Calculated properties

thermal (non-plasma) ALD process for TiSi<sub>2</sub> on Si-terminated C49-TiSi<sub>2</sub>(021), in the axis setting a < c < b, with sequential Ti(N(CH<sub>3</sub>)<sub>2</sub>)4 and SiH<sub>2</sub>I<sub>2</sub> exposures, doses: 10 Pa for 2 s then 100 Pa for 10 s, with 5 s purges by a mean-field microkinetic model on optB88-vdW//rev-vdW-DF2 (worse than guessing on published processes) (remark: this model missed its lab check; the model has no sink for the precursor's carbon, so any that stays limits growth; some by-products' volatility is assumed; no growth of TiSi2, with solid Si3N4 favoured; that may be false, as this functional puts deposition too far uphill) -> net Si growth per cycle (200 °C) 0.00 atoms/nm², net Ti growth per cycle (200 °C) 0.00 atoms/nm², net Si growth per cycle (300 °C) 0.00 atoms/nm², net Ti growth per cycle (300 °C) 0.00 atoms/nm², net Si growth per cycle (400 °C) 0.00 atoms/nm², net Ti growth per cycle (400 °C) 0.00 atoms/nm²
interstitial O near the interface of SiO2 on the polar faces of Al0.25Ga0.75N, 0.5 Å into the amorphous SiO2 from interface 2, the N face, (000-1), of Al0.25Ga0.75N against SiO2, bonded to 1 Ga + 1 Si at charge +2, bonded to 1 Ga + 1 Si at charge -2 by HSE06 hybrid DFT (remark: one site in one model; the defect moves or rebonds away from this site; this method missed its lab check) -> vertical level above valence band of Al0.25Ga0.75N (charge +1 to 0) 2.20 eV, relaxation energy after the vertical transition (charge +1 to 0) 1.23 eV, vertical level above valence band of Al0.25Ga0.75N (charge 0 to +1) 0.06 eV, relaxation energy after the vertical transition (charge 0 to +1) 0.91 eV, mass-weighted displacement ΔQ between the charge states (+1/0) 3.3 amu^½ Å
the aqueous cleavage of the Si-O bond of Si(OSiH3)3-OH (a cluster model of SiO2) by NH3, 3 further explicit waters, etchant at 1 mol/L, associative path by ωB97M-V/SMD//B3LYP-D4 (remark: this method missed its lab check) -> Gibbs energy of the fourth transition state relative to the separated reactants (Si-O breaks, 25 °C) 98.9 kJ/mol, Gibbs energy of the product complex relative to the separated reactants (25 °C) 73.0 kJ/mol
additional molybdenum atom in the amorphous Al<sub>2</sub>SiO<sub>5</sub> matrix, mean over the most stable site of each cell by PBEsol on r²SCAN geometries (remark: not checked against measurements; a learned potential made the glass) -> transition level above valence band (+3/+2) 1.41 eV
rock-salt AlN co-doped with 12.5 at.% Ga and 12.5 at.% Y (cation basis), relaxed lattice parameters and positions (zero stress), one Al<sub>36</sub>Ga<sub>6</sub>Y<sub>6</sub>N<sub>48</sub> SQS, no configurational averaging by r²SCAN+rVV10 -> volume per cation site 18.53 Å³
6-layer stack of WS<sub>2</sub> in AbA BcB AbA BcB CaC AbA stacking, stacking listed bottom to top, anions in uppercase by r²SCAN+rVV10 (remark: not checked against measurements) -> mean electrostatic potential at layer 5's atoms minus layer 4's (from the bottom) -55.4 mV, electron transfer upward from layer 4 to layer 5 1.69 ×10¹² cm⁻², mean electrostatic potential at layer 6's atoms minus layer 5's (from the bottom) -60.6 mV, electron transfer upward from layer 5 to layer 6 1.70 ×10¹² cm⁻²
diamond cubic Si (space group #227), Cr interstitial adjacent to a substitutional Au atom, charge +1, spin 1, about C3v symmetry, nucleus: Si with 4 Si at 2.34 to 2.35 Å, 4.82 Å from the atom with the most spin, mean of 3 alike by r²SCAN on HSE06 geometries (remark: may be spin-contaminated) -> net spin on the atom (in its Voronoi cell) -0.009 electrons
P-stacked heterobilayer of GaSe-structured AlSe over PtSe<sub>2</sub> with the AbC BccB stacking sequence, sites labeled bottom to top, uppercase for anions and lowercase for cations, strained to the same lattice parameter by HSE06 on r²SCAN+rVV10 geometries (remark: not checked against measurements) -> theoretical band gap 1.85 eV